First-principles data

At the RPBE on r2SCAN geometries level, solute Re atoms in rhodium aluminide (Pm-3m) (element-rich limits at μi = μi(pure element) or where a vacancy formation energy reaches zero, other compounds neglected) (remark: the same calculation in r2SCAN missed its lab check) shows an equilibrium activation energy Q for diffusion via Rh vacancies in the Rh-rich limit, measured from its lowest-energy site of 5.79 eV, an equilibrium Ea for Al-vacancy-assisted diffusion from the ground-state site, Rh-rich of 3.71 eV, an equilibrium Ea for Rh-vacancy-assisted diffusion from the ground-state site, Al-rich of 4.21 eV and an equilibrium activation energy Q for diffusion via Al vacancies in the Al-rich limit, measured from its lowest-energy site of 8.47 eV.